DFT results

GeSi2O6 (C222), (001) plane strained biaxially by +3%
functional: PBEsol
remark: doubtful
hole mass (harmonic mean over directions): 2.829 m_e

CuInW2O8 (P2), +2% uniaxial strain along [001]
functional: PBE
remark: doubtful
hole mass (harmonic mean over directions): 2.732 m_e

MgZn3SSe3 (Pm), +2% biaxial strain in (001), no Poisson relaxation
functional: r2SCAN
hole mass (harmonic mean over directions): 0.372 m_e
energy relative to the unstrained cell: 7.404 meV/atom
mean in-plane stress, positive in tension: 2.589 GPa

GaAlSe3 (C2/m)
functional: rev-vdW-DF2
remark: doubtful: the gap is so narrow that the bands may be inverted
hole mass (harmonic mean over directions): 0.393 m_e

InFe3O6 (R3)
functional: PBEsol
hole mass (harmonic mean over directions): 1.818 m_e
largest spin moment on one atom: 3.538 μB

AsNbO4 (Cmmm)
functional: r2SCAN
hole mass (harmonic mean over directions): 1.393 m_e

Cd4HgS5 (Imm2), +3% biaxial strain in (001), no Poisson relaxation
functional: LDA
hole mass (harmonic mean over directions): 0.133 m_e
energy relative to the unstrained cell: 17.50 meV/atom
mean in-plane stress, positive in tension: 3.585 GPa

Sn2CdHgTe4 (Cm)
functional: PBE
hole mass (harmonic mean over directions): 0.247 m_e

rubidium tin bromide (Pm-3m), (111) plane strained biaxially by +0.5%
functional: PBE+D3(BJ)+SOC
remark: doubtful: the gap is so narrow that the bands may be inverted
hole mass (harmonic mean over directions): 0.048 m_e

GaAlO3 (R3c), +1.6% biaxial strain in the (0001) plane
functional: PBE
hole mass (harmonic mean over directions): 1.855 m_e
energy relative to the unstrained cell: 6.804 meV/atom
mean in-plane stress, positive in tension: 7.451 GPa

K6ZnS4 (P63mc), -1.5% uniaxial strain parallel to [11-20]
functional: PBEsol
remark: doubtful
hole mass (harmonic mean over directions): 1.436 m_e

Ga4Se3S (P3m1), (0001) plane strained biaxially by -2%
functional: PBE+D3(BJ)
hole mass (harmonic mean over directions): 0.304 m_e
energy relative to the unstrained cell: 7.681 meV/atom
mean in-plane stress, positive in tension: -2.525 GPa

HfSnO4 (P-4m2)
functional: BLYP
hole mass (harmonic mean over directions): 1.775 m_e

vanadium pentoxide (P-1), (100) plane strained biaxially by +1%
functional: PBE+D3(BJ)
remark: doubtful
hole mass (harmonic mean over directions): 2.264 m_e

BaBiS2F (P4/nmm)
functional: LDA (VWN)
hole mass (harmonic mean over directions): 0.906 m_e

Sn3GeS8, 2D sheet, uniaxial strain εxx = +3%, x ∥ shortest lattice vector
functional: PBEsol+D3(BJ)
hole mass (harmonic mean over directions): 0.545 m_e
energy relative to the unstrained cell: 7.156 meV/atom
uniaxial stress, positive in tension: 2.024 N/m

CsO (Immm), +2% uniaxial strain along [001]
functional: PBEsol
hole mass (harmonic mean over directions): 1.523 m_e
energy relative to the unstrained cell: 1.257 meV/atom
uniaxial stress, positive in tension: 0.866 GPa

cubic barium titanate (Pm-3m), (110) plane strained biaxially by -1.5%
functional: PBEsol
hole mass (harmonic mean over directions): 1.109 m_e
energy relative to the unstrained cell: 7.268 meV/atom
mean in-plane stress, positive in tension: -6.159 GPa

Na2TaNbO6 (Fm-3m), +2% uniaxial strain parallel to [110]
functional: r2SCAN
remark: doubtful
hole mass (harmonic mean over directions): 1.603 m_e

LaYTaNbO8 (P2)
functional: r2SCAN
hole mass (harmonic mean over directions): 1.889 m_e

ScB3O6 (C2)
functional: PBE
hole mass (harmonic mean over directions): 2.259 m_e
shear modulus (Hill average): 23.84 GPa
Young's modulus (Hill average): 65.43 GPa

AlB3N4 (P-4m2), (110) plane strained biaxially by +1.5%
functional: LDA
hole mass (harmonic mean over directions): 0.799 m_e
energy relative to the unstrained cell: 6.032 meV/atom
mean in-plane stress, positive in tension: 9.608 GPa

HfZr3S8 (P-43m)
functional: PBEsol
remark: doubtful
hole mass (harmonic mean over directions): 0.668 m_e

CdSnO2 (P21/m), at p = 2 GPa
functional: r2SCAN
hole mass (harmonic mean over directions): 0.832 m_e